At the PET-MAD-S 1.6 (machine-learned potential) level, CsRbIn2Br3F3 [R3m] (remark: doubtful: the cell and its end members may not have kept one structure) shows a Cs₂In₂Br₃F₃–Rb₂In₂Br₃F₃ mixing energy (R3m endmembers as reference) of 4.631 meV per atom.